{"formula": "ErCu3O2(SeO3)2Cl", "sg": "Pmmn", "xc": "r2SCAN meta-GGA", "highest phonon frequency [cm-1]": 825, "highest longitudinal phonon frequency at gamma [cm-1]": 825, "mean phonon frequency [cm-1]": 331, "Debye temperature of the mean phonon frequency [K]": 636, "widest phonon gap [cm-1]": 47, "zero point energy [meV/atom]": 61.6}